First-principles data

When InNbO3 [C2/m] is calculated with r2SCAN, the total magnetic moment per atom is 0.0 μB per atom.
When orthorhombic SnZr6Si2 [Immm] is calculated with r2SCAN, the total magnetic moment per atom is 0.0 μB per atom.
When triclinic Sc2SiSe5 [P-1] is calculated with r2SCAN+rVV10, the total magnetic moment per atom is 0.0 μB per atom.
We ran r2SCAN+rVV10 on tetragonal WZnS4 [I-4] and found that its total magnetic moment per atom is 0.0 μB per atom.
We ran r2SCAN on cubic HgF2 [Fm-3m] and found that its total magnetic moment per atom is 0.0 μB per atom.
When PNO5 [P21] is calculated with r2SCAN+rVV10 (remark: the magnetic order is undecided), the total magnetic moment per atom is 0.1 μB per atom.
We ran r2SCAN+rVV10 on CuInGe2P4 [I-42m] and found that its total magnetic moment per atom is 0.0 μB per atom.
When monoclinic VCd2Cs3S6 [C2/c] is calculated with r2SCAN+rVV10, the total magnetic moment per atom is 0.0 μB per atom.
We ran r2SCAN on hexagonal BiY2SrSe6 [P6_3/mcm] and found that its total magnetic moment per atom is 0.0 μB per atom.
When monoclinic TiRhCu2O6 [P2_1] is calculated with r2SCAN, the total magnetic moment per atom is 0.0 μB per atom.
We ran r2SCAN+rVV10 on ZnIn2SnO6 [R3] and found that its total magnetic moment per atom is 0.0 μB per atom.
We ran r2SCAN on SrO2 [R-3] and found that its total magnetic moment per atom is 0.0 μB per atom.
We ran r2SCAN on orthorhombic NbBiO4 [C222_1] and found that its total magnetic moment per atom is 0.0 μB per atom.
When rhombohedral Ga7Ni8Ge [R3] is calculated with r2SCAN, the total magnetic moment per atom is 0.0 μB per atom.
We ran r2SCAN on orthorhombic ordered Sr0.6Ca0.4O [Cmmm] and found that its total magnetic moment per atom is 0.0 μB per atom.
When cubic Ru2Sc2Hg3BaO12 [Pn-3] is calculated with r2SCAN+rVV10, the total magnetic moment per atom is 0.0 μB per atom.
When hexagonal NiWP [P-62m] is calculated with r2SCAN, the total magnetic moment per atom is 0.0 μB per atom.
When tetragonal WTaFeMnSr2Ba2O12 [P-4] is calculated with r2SCAN, the total magnetic moment per atom is 0.0 μB per atom.
When SrCuCrF6 [I4/mmm] is calculated with r2SCAN+U, the total magnetic moment per atom is 0.3 μB per atom.
We ran r2SCAN+U on rhombohedral TiCu3Cs2F12 [R-3m] and found that its total magnetic moment per atom is 0.0 μB per atom.
When monoclinic In8C [P2_1/c] is calculated with r2SCAN, the total magnetic moment per atom is 0.0 μB per atom.
We ran r2SCAN+rVV10 on triclinic ZrRh2S5 [P-1] and found that its total magnetic moment per atom is 0.0 μB per atom.
When orthorhombic ZnCu4O3 [Pmmm] is calculated with r2SCAN, the total magnetic moment per atom is 0.0 μB per atom.
We ran r2SCAN+U on tetragonal TaTiO4 [P-42_1m] and found that its total magnetic moment per atom is 0.0 μB per atom.
We ran r2SCAN on monoclinic RuNb2MgSe6 [C2/m] and found that its total magnetic moment per atom is 0.0 μB per atom.
We ran r2SCAN+rVV10 on monoclinic Ta2ZrO7 [P2_1/c] and found that its total magnetic moment per atom is 0.0 μB per atom.
When Zn3In2N4 [I-4] is calculated with r2SCAN, the total magnetic moment per atom is 0.0 μB per atom.
We ran rev-vdW-DF2 on kawazulite (Bi2Te2Se) and found that its total magnetic moment per atom is 0.0 μB per atom.
We ran r2SCAN on cubic MgBiF6 [Fm-3m] and found that its total magnetic moment per atom is 0.0 μB per atom.
We ran r2SCAN on rhombohedral CoHf2SrP4 [R3m] and found that its total magnetic moment per atom is 0.0 μB per atom.
We ran r2SCAN on trigonal RuGaO3 [P-3m1] and found that its total magnetic moment per atom is 0.0 μB per atom.
We ran r2SCAN on orthorhombic TiBa2SiP4 [F222] and found that its total magnetic moment per atom is 0.0 μB per atom.